Calculated properties

Calculations on MgInAlTe4 (space group No. 82) (+2% [100] uniaxial strain) with DFT-HSE06 yield a calculated Eg of 2.3 eV.
Calculations on Cd3Zn2SeTe4 (space group No. 119) with r²SCAN+rVV10 yield a directional harmonic mean hole mass ⟨1/mh*⟩⁻¹ of 0.224 mₑ.
With MS-PBEl, we obtain for Ti2WAl5 (space group Pmmm) a formation enthalpy of -0.3 eV atom⁻¹.
With DFT-r2SCAN, we obtain for Nb2MoAu (space group No. 225) a mass density of 11.49 g cm⁻³, a mean nearest-neighbour (NN) spacing of 2.822 angstrom, a length of lattice vector a of 6.516 angstrom and an average Nb-site bond length (8 nearest neighbors) of 2.822 angstrom.